formula	case	method	remark	NQCC C_Q for ¹⁷O [MHz]	quadrupole asymmetry parameter η
am-InGaZnO$_{4}$	O atom (bonded to 2 In and 1 Ga; 2.82 Å from the defect) at an O vacancy holding one H (charge +1; as H on metal; the missing O was bonded to 2 Ga and 1 Zn; nearest metals Ga at 1.8 Å, Zn at 1.8 Å, Ga at 2.9 Å, Zn at 3.8 Å and Ga at 3.9 Å)	DFT-r2SCAN	such values missed their lab check; a learned potential made the glass	4.70	0.41